Calculated properties

- Ru monomer on Cu(100) with a quarter of the first-layer atoms replaced by Co: transition-state theory on RPBE with PBEsol's prefactor (remark: not checked against measurements; the added element's arrangement is assumed) rate per path of hopping in the easiest direction (25 °C) 6.9e-11 s⁻¹, rate per path of hopping in the easiest direction (100 °C) 2.6e-06 s⁻¹, rate per path of hopping in the easiest direction (250 °C) 0.44 s⁻¹, rate per path of hopping in the easiest direction (400 °C) 350 s⁻¹
- a single Co adatom on Ru(0001) with Ni in a quarter of its top layer: transition-state theory on r²SCAN+rVV10 (remark: not checked against measurements; the added element's arrangement is assumed) rate per path of hopping in the easiest direction (25 °C) 4.2e+08 s⁻¹, rate per path of hopping in the easiest direction (100 °C) 2.5e+09 s⁻¹, rate per path of hopping in the easiest direction (250 °C) 1.9e+10 s⁻¹, rate per path of hopping in the easiest direction (400 °C) 5.8e+10 s⁻¹
- a single W adatom on Mo(110) with W in a quarter of its top layer: transition-state theory on r²SCAN+rVV10 (remark: not checked against measurements; the added element's arrangement is assumed) rate per path of hopping in the easiest direction (25 °C) 0.064 s⁻¹, rate per path of hopping in the easiest direction (100 °C) 31 s⁻¹, rate per path of hopping in the easiest direction (250 °C) 36000 s⁻¹, rate per path of hopping in the easiest direction (400 °C) 1.8e+06 s⁻¹
- Cu monomer on W(110) with a quarter of the first-layer atoms replaced by Pd: transition-state theory on RPBE with r²SCAN+rVV10's prefactor (remark: not checked against measurements; the added element's arrangement is assumed) rate per path of hopping in the easiest direction (25 °C) 61000 s⁻¹, rate per path of hopping in the easiest direction (100 °C) 1.9e+06 s⁻¹, rate per path of hopping in the easiest direction (250 °C) 1e+08 s⁻¹, rate per path of hopping in the easiest direction (400 °C) 8.9e+08 s⁻¹
- a single Si adatom on Ta(110): transition-state theory on RPBE with r²SCAN+rVV10's prefactor (remark: the same calculation in r2SCAN+rVV10 missed its lab check on barriers) rate per path of hopping in the easiest direction (25 °C) 1.5 s⁻¹, rate per path of hopping in the easiest direction (100 °C) 520 s⁻¹, rate per path of hopping in the easiest direction (250 °C) 420000 s⁻¹, rate per path of hopping in the easiest direction (400 °C) 1.7e+07 s⁻¹